DFT results

Calculations on Cr3SnS8 (space group R-3m) with r2SCAN yield a mean Bader charge (Cr) of 1.40 e, a mean Bader charge (Sn) of 1.65 e and a mean Bader charge (S) of -0.73 e.
With r²SCAN+rVV10, we obtain for C$_{12}$H$_{10}$MnN$_2$O$_6$ (space group C2/c, no. 15) a mean Bader charge (N) of -1.35 e, a mean Bader charge (H) of 0.32 e, a mean Bader charge (Mn) of 1.59 e, a mean Bader charge (C) of 0.47 e and a mean Bader charge (O) of -1.28 e.